Simulation summary

hybrid DFT (HSE06) run on TiBi2(100) in Fddd, no. 70, t_film = 5.7 Å finished: density of states within about 0.2 eV of the Fermi level = 0.374 states/eV per atom
DFT (LDA) run on NaO3(110) in Imm2, no. 44, t_film = 13.4 Å (remark: doubtful: the cells may differ in a second way, such as a distortion that only some of them made, so their differences needn't come from the stated change) finished: density of states within about 0.2 eV of the Fermi level = 0.287 states/eV per atom
DFT-PBEsol run on BaCaZn(110) in C2/m, no. 12, t_film = 8.5 Å finished: density of states within about 0.2 eV of the Fermi level = 1.063 states/eV per atom
DFT-PBEsol run on Zr5AlPb2(101) in I4/mcm, no. 140, t_film = 9.9 Å finished: density of states within about 0.2 eV of the Fermi level = 1.106 states/eV per atom
DFT-PBEsol run on LaRhAl2, thin (001)-oriented layer, thickness: approx. 11 Å, indexing: ordered cell, substitution: Sn for outermost Al finished: density of states within about 0.2 eV of the Fermi level = 0.708 states/eV per atom
DFT-PBEsol run on Ni2Ag2In5Bi in P3m1, (11-20) surface, 6.8 Å film finished: density of states within about 0.2 eV of the Fermi level = 0.465 states/eV per atom
optB88-vdW run on Lu2Ni2In in P4/mbm, (100) surface, 7.2 Å film (remark: doubtful) finished: density of states within about 0.2 eV of the Fermi level = 0.761 states/eV per atom
vdW-DF3-opt1 run on NbRhAl2, (110) film, about 8 Å thick (on the ordered crystal's own axes), with Ru for the outermost Al finished: density of states within about 0.2 eV of the Fermi level = 0.853 states/eV per atom
DFT (r2SCAN) run on Zr2CSi(100) in Pmn21, no. 31, t_film = 8.0 Å finished: density of states within about 0.2 eV of the Fermi level = 0.347 states/eV per atom
hybrid DFT (HSE06) run on ZrZn3 in P63/mmc finished: density of states within about 0.2 eV of the Fermi level = 0.341 states/eV per atom
DFT (r2SCAN) run on ScZr2P in Cmcm finished: density of states within about 0.2 eV of the Fermi level = 0.928 states/eV per atom
DFT-PBEsol run on Nb2Co3Ag(010) in Ama2, no. 40, t_film = 12.4 Å finished: density of states within about 0.2 eV of the Fermi level = 1.291 states/eV per atom
r2SCAN+SOC run on CuGaGe(110) in F-43m, no. 216, t_film = 4.1 Å (remark: doubtful) finished: density of states within about 0.2 eV of the Fermi level = 0.407 states/eV per atom
mBEEF run on SrMgPdSi2(100) in I-4m2, no. 119, t_film = 6.3 Å finished: density of states within about 0.2 eV of the Fermi level = 0.400 states/eV per atom
hybrid DFT (HSE06) run on Pd5Al2(001) in C2/c, no. 15, t_film = 3.6 Å (remark: doubtful) finished: density of states within about 0.2 eV of the Fermi level = 0.218 states/eV per atom
hybrid DFT (HSE06) run on Ca4Ag2InGa in R-3m, no. 166 finished: density of states within about 0.2 eV of the Fermi level = 0.520 states/eV per atom